Calculated properties

the gas-phase reaction Nb(CH3O)5 → Nb(CH3O)3(HCHO) + CH3OH by r2SCAN-D4//PBE0-D3(BJ) (remark: not checked against measurements) → reaction enthalpy at 298 K 164.3 kJ/mol
gas-phase reaction Si(CH3)3(OH) → Si(CH2)(CH3)2(OH) + H by r2SCAN-D4//PBE0-D3(BJ) (remark: not checked against measurements) → reaction enthalpy at 298 K 404.6 kJ/mol
the gas-phase reaction HfCl4 + SiF(OH)(OSiH3)2 → Hf(OSiF(OSiH3)2)Cl3 + HCl, second reactant: a molecular model of a silanol beside a fluoride; surface modeled: silica by PW6B95-D3(BJ)//ωB97X-D3(BJ) (remark: not checked against measurements) → enthalpy of reaction at 298 K -16.2 kJ/mol
gas-phase reaction AlBrCl2 → AlCl2 + Br by rev-vdW-DF2//PBE0-D3(BJ) (remark: not checked against measurements) → reaction enthalpy at 298 K 391.1 kJ/mol
the gas-phase silylation SiH3N(CH3)2 + Si2H6 → CH3N(CH3)SiH2SiH3 + SiH4 by CCSD(T)//ωB97X-D3(BJ) (remark: not checked against measurements) → enthalpy of reaction at 298 K 3.3 kJ/mol
the gas-phase reaction P(OEt)3 + H2O → P(OH)(OEt)2 + EtOH by ωB97M-V//PBE0-D3(BJ) (remark: not checked against measurements) → reaction enthalpy at 298 K 10.0 kJ/mol, Gibbs energy change on reaction at 298 K and 1 bar 2 kJ/mol, Gibbs energy change on reaction at 500 K and 1 bar -5 kJ/mol, Gibbs energy change on reaction at 700 K and 1 bar -13 kJ/mol
vapor-phase abstraction reaction of SiH₂Cl₂ with chlorine atoms producing SiHCl₂ and HCl by PW6B95-D3(BJ)//ωB97X-D3(BJ) → enthalpy of reaction at 298 K -53.4 kJ/mol
gas-phase reaction CH3 → CH2 + H by r2SCAN+rVV10//PBE0-D3(BJ) → reaction enthalpy at 298 K 453.6 kJ/mol
the gas-phase reaction C6H5NH2 + Si(NH2)4 → NH3 + Si(NH2)3(NHC6H5), second reactant: a molecular model of an amino group; surface modeled: silicon nitride by ωB97M-V//ωB97X-D3(BJ) (remark: not checked against measurements) → enthalpy of reaction at 298 K -3.6 kJ/mol, Gibbs free energy of reaction at 100 °C and 1 bar 0.8 kJ/mol, Gibbs free energy of reaction at 200 °C and 1 bar 3.0 kJ/mol, Gibbs free energy of reaction at 300 °C and 1 bar 5.3 kJ/mol, Gibbs free energy of reaction at 400 °C and 1 bar 7.9 kJ/mol
the gas-phase reaction Mo(NMe2)4 → MoH(NMe2)3 + MeN=CH2 by PBE0-D3(BJ) (remark: not checked against measurements; a ground state's spin is unsure) → reaction enthalpy at 298 K 180.9 kJ/mol, entropy change of the reaction at 298 K and 1 bar 216 J/(mol K)
gas-phase reaction Zn(OtBu)2 → Zn(OH)(OtBu) + Me2C=CH2 by PBE0-D3(BJ) (remark: not checked against measurements) → reaction enthalpy at 298 K 64.0 kJ/mol, entropy change of the reaction at 298 K and 1 bar 192 J/(mol K)
gas-phase reaction CH3CH(CH3)CH(CH3)CH3 → CH3CH(CH3)CHCH3 + CH3 by r2SCAN+rVV10//PBE0-D3(BJ) (remark: not checked against measurements) → reaction enthalpy at 298 K 324.7 kJ/mol
the gas-phase reaction Rh(acac)(cod) → Rh(cod) + acac, acac: acetylacetonate, cod: 1,5-cyclooctadiene by PBE0-D3(BJ) (remark: not checked against measurements) → reaction enthalpy at 298 K 410.7 kJ/mol, ΔrS(298 K, 1 bar) 227 J/(mol K)
the gas-phase reaction Ta(CH3O)5 → TaO(CH3O)4 + CH3 by CCSD(T)//PBE0-D3(BJ) (remark: not checked against measurements) → reaction enthalpy at 298 K 367.1 kJ/mol
gas-phase reaction CH2F2 → CH2F + F by ωB97M-V//PBE0-D3(BJ) (remark: not checked against measurements) → reaction enthalpy at 298 K 497.1 kJ/mol
vapor-phase abstraction reaction of SiH₂I₂ with hydrogen atoms producing SiHI₂ and H₂ by r2SCAN-D4//ωB97X-D3(BJ) → enthalpy of reaction at 298 K -84.3 kJ/mol
Co(CH₂CHCH₂)(CO)₃ + Si₂H₆ → CoH(CO)₃ + CH₂CHCH₂SiH₂SiH₃ (gas-phase ligand exchange) by CCSD(T)//ωB97X-D3(BJ) (remark: not checked against measurements; a large T1 diagnostic) → enthalpy of reaction at 298 K 103.1 kJ/mol
gas-phase reaction HfI4 + Si(NH2)4 → Hf(NH2)I3 + SiI(NH2)3, second reactant: a molecular model of an amino group; surface modeled: silicon nitride by r2SCAN-D4//ωB97X-D3(BJ) (remark: not checked against measurements; the pair has a much lower bound form, so the molecule may stay on the site instead) → enthalpy of reaction at 298 K 37.4 kJ/mol
the gas-phase reaction MoO2F → MoO2 + F by optB88-vdW//PBE0-D3(BJ) → reaction enthalpy at 298 K 595.6 kJ/mol
gas-phase reaction AlH3 + H2O → AlH2(OH) + H2 by r2SCAN-D4//PBE0-D3(BJ) (remark: not checked against measurements) → reaction enthalpy at 298 K -135.5 kJ/mol
gas-phase reaction SnMe(NMe2)3 + H2O → SnMe(NMe2)2(OH) + HNMe2 by ωB97M-V//PBE0-D3(BJ) (remark: not checked against measurements) → reaction enthalpy at 298 K -27.7 kJ/mol, Gibbs energy change on reaction at 298 K and 1 bar -38 kJ/mol, Gibbs energy change on reaction at 500 K and 1 bar -46 kJ/mol, Gibbs energy change on reaction at 700 K and 1 bar -53 kJ/mol
the gas-phase reaction Al(CH3)2F → Al(CH2)F + CH4 by optB88-vdW//PBE0-D3(BJ) (remark: not checked against measurements) → reaction enthalpy at 298 K 275.2 kJ/mol
the gas-phase reaction GeMe3(vinyl) → GeHMe3 + C2H2 by ωB97M(2)//PBE0-D3(BJ) (remark: not checked against measurements) → reaction enthalpy at 298 K 163.7 kJ/mol
gas-phase reaction TiBr4 + NH3 → TiBr3(NH2) + HBr by PBE0-D3(BJ) (remark: not checked against measurements) → reaction enthalpy at 298 K 65.2 kJ/mol, entropy change of the reaction at 298 K and 1 bar 32 J/(mol K)
gas-phase reaction SiI4 + H2O → SiI3(OH) + HI by PBE0-D3(BJ) → reaction enthalpy at 298 K -12.8 kJ/mol, entropy change of the reaction at 298 K and 1 bar 24 J/(mol K)
gas-phase reaction Rh(EtCp)(chd) → Rh(chd) + EtCp, chd: 1,3-cyclohexadiene by PBE0-D3(BJ) (remark: not checked against measurements; a structure keeps a stray imaginary mode) → reaction enthalpy at 298 K 433.9 kJ/mol, ΔrS(298 K, 1 bar) 223 J/(mol K)
gas-phase reaction SiH2Cl2 + NH3 → SiHCl2(NH2) + H2 by ωB97M-V//PBE0-D3(BJ) → reaction enthalpy at 298 K -60.0 kJ/mol, Gibbs energy change on reaction at 298 K and 1 bar -56 kJ/mol, Gibbs energy change on reaction at 500 K and 1 bar -54 kJ/mol, Gibbs energy change on reaction at 700 K and 1 bar -53 kJ/mol
gas-phase reaction TiI4 → TiI3 + I by RPBE//PBE0-D3(BJ) (remark: not checked against measurements) → reaction enthalpy at 298 K 236.8 kJ/mol
gas-phase reaction SiH3(NEt2) + NH3 → SiH3(NH2) + HNEt2 by ωB97M(2)//PBE0-D3(BJ) (remark: not checked against measurements) → reaction enthalpy at 298 K -2.7 kJ/mol
gas-phase reaction CoCl2 + SiH4 → CoHCl + SiH3Cl by r2SCAN-D4//PBE0-D3(BJ) (remark: not checked against measurements) → reaction enthalpy at 298 K 84.8 kJ/mol
gas-phase reaction ScCp3 + H2O → ScCp2(OH) + CpH by PBE0-D3(BJ) (remark: not checked against measurements) → reaction enthalpy at 298 K -31.6 kJ/mol, entropy change of the reaction at 298 K and 1 bar 60 J/(mol K)
gas-phase reaction Ti(nPr)4 → TiH(nPr)3 + propene by ωB97M(2)//PBE0-D3(BJ) (remark: not checked against measurements) → reaction enthalpy at 298 K 123.4 kJ/mol